La$_{2}$SnSe$_{5}$ [Pbam]
functional: LDA
DOS within ~0.4 eV of E$_{F}$: 0.183 states/eV per atom

Ta$_{5}$Au [Cmmm]
functional: MS-PBEl
DOS within ~0.4 eV of E$_{F}$: 0.898 states/eV per atom

Hf$_{5}$GaSb$_{3}$ [P6$_{3}$/mcm], Pb substituting for Sb (Pb$_\text{Sb}$), site fraction 1/12
functional: HSEsol
DOS within ~0.4 eV of E$_{F}$: 0.314 states/eV per atom

Ag6ZnGa [P4/mmm], neutral H interstitial, 32-atom cell
functional: HSE12
DOS within ~0.4 eV of E$_{F}$: 0.217 states/eV per atom

C15 ZrMo2 [Fd-3m], neutral Zr-on-Mo antisite, 24-atom cell
functional: MS-PBEl
DOS within ~0.4 eV of E$_{F}$: 0.678 states/eV per atom

Ni$_{8}$Sn$_{2}$Sb [Immm], neutral Sn monovacancy (V$_\text{Sn}$), supercell size: 33 atoms
functional: PBEsol
DOS within ~0.4 eV of E$_{F}$: 0.969 states/eV per atom

InCoF6 [R-3]
functional: r2SCAN
remark: doubtful: the run may have ended in a false, metastable or unconverged electronic or spin state
DOS within ~0.4 eV of E$_{F}$: 0.347 states/eV per atom
spin polarization around the Fermi energy: -99.97 %

TaCu$_{3}$Zn$_{2}$ [P4/mmm], neutral H at an interstitial site (H$_\text{i}$), supercell size: 24 atoms
functional: r²SCAN+SOC
DOS within ~0.4 eV of E$_{F}$: 0.344 states/eV per atom

HfTiNi2Si2 [Pmn21], neutral Ni vacancy (12-fold site), 24-atom cell
functional: PBEsol
DOS within ~0.4 eV of E$_{F}$: 0.560 states/eV per atom

Mg2YSnN [P4/mmm], neutral Mg interstitial, 30-atom cell
functional: PBEsol
DOS within ~0.4 eV of E$_{F}$: 0.234 states/eV per atom

antiperovskite MgCo$_{3}$C, In substituting for Mg (In$_\text{Mg}$), 12.5% In substitution
functional: HISS
remark: doubtful: the cell isn't fully relaxed
DOS within ~0.4 eV of E$_{F}$: 0.214 states/eV per atom
spin polarization around the Fermi energy: -63.35 %
net spin magnetic moment per cell: 43.04 μ_B
maximum spin magnetic moment on a single atom: 1.873 μ_B

Hf$_{2}$Zr$_{3}$Sb$_{3}$ [P6$_{3}$/mcm], neutral H at an interstitial site (H$_\text{i}$), supercell size: 32 atoms
functional: HSE06
DOS within ~0.4 eV of E$_{F}$: 0.590 states/eV per atom

ZrNb$_{2}$MoN$_{4}$ [P3m1], neutral N monovacancy (V$_\text{N}$) (next to 3 Mo and 3 Nb), supercell size: 32 atoms
functional: r2SCAN
DOS within ~0.4 eV of E$_{F}$: 0.414 states/eV per atom

Zr$_{4}$Cu$_{4}$AlGa$_{3}$ [P$\bar{4}$3m]
functional: PBEsol
DOS within ~0.4 eV of E$_{F}$: 0.203 states/eV per atom
arithmetic mean of the Voigt and Reuss shear moduli: 64.02 GPa
Young's modulus E in the Hill approximation: 163.7 GPa
C11: 213.2 GPa
C12: 77.94 GPa
C44: 61.71 GPa

Zr$_{2}$FeAl$_{3}$ [P6$_{3}$/mmc], Ni substituting for Al (Ni$_\text{Al}$), site fraction 1/18
functional: PBEsol
remark: not the ground state; doubtful
DOS within ~0.4 eV of E$_{F}$: 0.885 states/eV per atom
spin polarization around the Fermi energy: 0.52 %
net spin magnetic moment per cell: 0.358 μ_B
maximum spin magnetic moment on a single atom: 0.967 μ_B

La2ScZrAs4 [P2/m], neutral Zr vacancy, 32-atom cell
functional: r2SCAN
DOS within ~0.4 eV of E$_{F}$: 0.216 states/eV per atom

VCoGe [Pnma]
functional: r2SCAN
DOS within ~0.4 eV of E$_{F}$: 0.776 states/eV per atom

HfZrSe2Te2 [P-3m1], Sb substituting for Se (next to 3 Hf), 1 in 16
functional: HSE06+D3(BJ)
DOS within ~0.4 eV of E$_{F}$: 0.131 states/eV per atom

MgIrZn [C2/m]
functional: PBEsol
DOS within ~0.4 eV of E$_{F}$: 0.560 states/eV per atom

Mn$_{5}$Co$_{6}$Ge [Immm]
functional: PBEsol
DOS within ~0.4 eV of E$_{F}$: 0.655 states/eV per atom
spin polarization around the Fermi energy: 77.30 %
maximum spin magnetic moment on a single atom: 2.792 μ_B

Ru$_{2}$CuZn$_{9}$ [P4/mmm], neutral Ru monovacancy (V$_\text{Ru}$), supercell size: 48 atoms
functional: r²SCAN+SOC
DOS within ~0.4 eV of E$_{F}$: 0.381 states/eV per atom

beta-MoB$_{2}$ [R$\bar{3}$m], In substituting for Mo (In$_\text{Mo}$), 12.5% In substitution
functional: r²SCAN+SOC
DOS within ~0.4 eV of E$_{F}$: 0.224 states/eV per atom

Sr$_{2}$RhCoSi$_{2}$ [P$\bar{4}$m2], neutral Sr monovacancy (V$_\text{Sr}$), supercell size: 24 atoms
functional: LDA
DOS within ~0.4 eV of E$_{F}$: 0.593 states/eV per atom

Hf$_{3}$ZrS$_{5}$Te$_{3}$ [P3m1], Bi substituting for Te (Bi$_\text{Te}$) (site 3 of 3), site fraction 1/12
functional: OFR2
DOS within ~0.4 eV of E$_{F}$: 0.236 states/eV per atom

Mg$_{3}$Y$_{3}$Au$_{2}$Al [P$\bar{6}$2m]
functional: r2SCAN
DOS within ~0.4 eV of E$_{F}$: 0.601 states/eV per atom

CaY$_{2}$ZrAs$_{4}$ [P2/m], Si substituting for As (Si$_\text{As}$) (next to 1 Ca, 3 Y and 2 Zr), site fraction 1/16
functional: r2SCAN
DOS within ~0.4 eV of E$_{F}$: 0.215 states/eV per atom

TiWCoPt [Pmmm], Ir substituting for Pt (Ir$_\text{Pt}$), site fraction 1/8
functional: PBEsol
DOS within ~0.4 eV of E$_{F}$: 0.895 states/eV per atom

W$_{3}$MoCu$_{2}$Al$_{10}$ [P4/mmm]
functional: r²SCAN+D3(BJ)-ATM+SOC
DOS within ~0.4 eV of E$_{F}$: 0.126 states/eV per atom

Ti7Al6 [R-3m], neutral Ti-on-Al antisite, 52-atom cell
functional: BEEF-vdW
DOS within ~0.4 eV of E$_{F}$: 0.928 states/eV per atom

WAlN$_{2}$ [P3m1]
functional: r2SCAN
DOS within ~0.4 eV of E$_{F}$: 0.237 states/eV per atom

Sr$_{3}$Pd$_{4}$Bi$_{2}$Sb$_{2}$ [P$\bar{3}$m1]
functional: PBEsol
DOS within ~0.4 eV of E$_{F}$: 0.354 states/eV per atom
arithmetic mean of the Voigt and Reuss shear moduli: 26.93 GPa
Young's modulus E in the Hill approximation: 70.79 GPa
C11: 120.0 GPa
C12: 61.10 GPa
C13: 40.44 GPa

Ti2Si2MoC5 [P3m1]
functional: PBEsol
DOS within ~0.4 eV of E$_{F}$: 0.316 states/eV per atom